Simulation summary

Formula	Space group	System	Functional	Remark	Result
(101)-oriented α-cristobalite SiO2 with surface concentrations of 2.4 × 10¹⁴ OSi(CH3)3/cm² and 2.4 × 10¹⁴ OH/cm²	-	intact adsorbed NbCl5, surface coverage 0.61 nm⁻²	r²SCAN on r²SCAN+rVV10 geometries	one of several forms of this termination	ΔVL on adsorption with respect to the adsorbate-free substrate 0.36 eV
adsorbate-free Pt (111) facet	-	adsorbed product of the step H2O → OH* + H* (H2O dissociates at a bond to H), surface coverage 0.94 nm⁻²	r²SCAN on r²SCAN+rVV10 geometries	the program warned about the relaxation's electronic state; the product may have lower forms	Φ (with adsorbate) 5.54 eV
monoclinic HfO2(-111), initially bare, with O replaced by 2 F at 5.3 per nm²	-	recoil ejection of HfF from the surface, outward-normal kick to HfF (3× Hf-O, 4× Hf-F surface bonds, Hf at −1.86 Å relative to the highest atom), 1.31 nm² cell area, 0 K, one trajectory, 20.54 eV recoil, fragment comprising the kicked atoms and ligands that remained bound to them, less any that dissociated	r²SCAN molecular dynamics	may be off, as the trajectory didn't conserve energy well	maximum force holding the departing fragment back 7.80 eV/Å; Δz at F_max for the departing fragment 1.96 Å
ZnO(10-10) (wurtzite), fluorinated, 11.9 F per square nanometre	-	surface Zn atom (bonded to 2 F and 2 O, and to Br of the adsorbate; 2.6 Å below the adsorbate-free surface's top heavy atom) beside reacted HBr (split into Br (on Zn) and H (on O)), surface coverage 0.75 nm⁻²	r²SCAN ΔSCF on r²SCAN+rVV10 geometries	its lab check passed, but had no case like this; the surface is metastable, as it has a lower form; its calibration, in a metal, may not carry over; other products may be lower	E_B(Zn 2p3/2) (adsorbate-free surface E_vac = 0, calibrated to one experimental line) 1028.53 eV
wurtzite AlN	-	Au_Al defect, μ_tot(q = 0) = 2 μB, μ_tot(q = -1) = 1 μB	HSE06	such barriers missed their lab check, and real ones can be far lower	Marcus hole-capture barrier, q = -1 0.95 eV
GaSb	F-43m	Mg_Ga at the Sb core of the 90° Shockley partial dislocation, Burgers vector 1/6⟨112⟩, line along ⟨110⟩, glide plane (111), core structure: glide set, with the double-period reconstruction, one defect per 17.3 Å of line	r²SCAN	this method missed its lab check in Si; includes the potential of a charged line, which depends on the cell	defect–dislocation binding energy for q = -1, positive for attraction 0.62 eV
O vacancy in the vicinity of the a-SiO2/a-ZrO2 interface	-	at a depth of 0.3 Å in amorphous ZrO2 from interface 1	HSE06	one site in one model; shallow levels aren't counted; a lower structure may be missing	q(E_F = E_VBM), a-ZrO2 2 e; stable charge q with the Fermi energy at the amorphous ZrO2 conduction-band edge 0.00 e
Ge4Se3S	P-1	Si_S defect, ordered alloy	HSE06	-	(0/−2) CTL above the VBM 0.60 eV; (0/−2) CTL below the CBM 0.86 eV